Computed values

baddeleyite-type hafnia, Cr incorporated on the Hf sublattice (CrHf), charge 0, spin 1, about C1 symmetry, nucleus: Hf with 7 O at 2.05 to 2.26 Å, 3.28 Å from the atom with the most spin by HSE06 (remark: hardly checked against measurements for such a metal; the isotropic part lacks core polarization) -> ¹⁷⁷Hf principal hyperfine coupling constant (smallest in magnitude) 5.94 MHz, ¹⁷⁷Hf A-tensor eigenvalue of intermediate magnitude 6.40 MHz, ¹⁷⁷Hf principal hyperfine coupling constant (largest in magnitude) 7.33 MHz